Computed values

Compound & System & Theory & Remark & Wave number (harmonic) [cm-1] \\
\hline
hydroxylated (101) face of α-cristobalite SiO$_{2}$ with 4.9 OH nm⁻² present as single silanols & band of the bend of OH bonded to Hf (one mode per cell) at the reacting site after the step Hf-O-H* + SiH(NMe2)3 → Hf-O-SiH(NMe2)2* + HNMe2 (earlier: HfCl4 binds at O-H and loses Cl as HCl, then H2O replaces the grafted group's Cl with OH, releasing HCl (three times)), in-plane cell area of 1.6 nm² & rev-vdW-DF2 & such values missed their lab check in r2SCAN+rVV10; the product may have lower forms; less sure, as it couples to atoms that were held & 633 \\